{"compound": "InB2N3", "space_group": "R-3c", "system": "sheet, 1 layer", "method": "HSE06@PBE", "ionization potential (IP) [eV]": 6.06}
{"compound": "monoclinic MgZnCdHgSe₄", "space_group": "No. 6", "method": "r2SCAN meta-GGA", "V/N [Å³/atom]": 26.7}
{"compound": "Cu2CoO3", "space_group": "Pmmn", "system": "(100) surface, 5.7 Å film", "method": "LDA+U", "remark": "not the ground state", "net spin moment [μB per atom]": 0.50}
{"compound": "TiPtSi", "space_group": "Pnma", "system": "(010) surface, 3.8 Å film", "method": "DFT (PBEsol)", "nearest-neighbor distance averaged over all atoms [Å]": 2.501, "extent of the slab's atomic coordinates along the surface normal [Å]": 2.443, "minimum atomic pair distance r_min [Å]": 2.471}
{"compound": "rock-salt MgS(001)", "space_group": "No. 225", "system": "10.4 Å slab", "method": "HSE06@PBE", "theoretical E_g^dir [eV]": 4.343}
{"compound": "monoclinic In₄TeSe₂S", "space_group": "No. 6", "system": "2D sheet, 2 layers thick", "method": "PBE+D3(BJ)", "theoretical band gap [eV]": 1.02}
{"compound": "rhombohedral Y₂ScAlN₄ (yttrium scandium aluminum nitride)", "space_group": "No. 166", "system": "carbon dopant on a nitrogen site (next to 3 Al and 3 Y), substitution level 1/16", "method": "B3LYP", "theoretical widest DOS gap near the Fermi level E_F [eV]": 1.210, "theoretical HOMO-LUMO gap [eV]": 1.210, "cell spin magnetic moment [Bohr magnetons]": 1, "maximum spin magnetic moment on a single atom [Bohr magnetons]": 0.431}
{"compound": "trigonal ordered Cd₀.₅Hg₀.₅S(112̄0)", "space_group": "No. 156", "system": "8.3 Å slab", "method": "DFT (PBEsol)", "conduction band minimum below the vacuum level [eV]": 4.56}